DFT results

According to rev-vdW-DF2, solid Ga(C4H10NO)(tBu)2 (C4H10NO has SMILES CNCCC[O-]) (molecular crystal, space group Pbcn, 8 formula units per primitive cell) has an average Ga–O bond length of 1.907 Å, an average Ga–C bond length of 2.029 Å, an average Ga–N bond length of 2.128 Å, a minimum intermolecular O–H distance of 1.95 Å, a minimum intermolecular C–H distance of 2.56 Å and a shortest intermolecular hydrogen–hydrogen contact distance of 2.04 Å.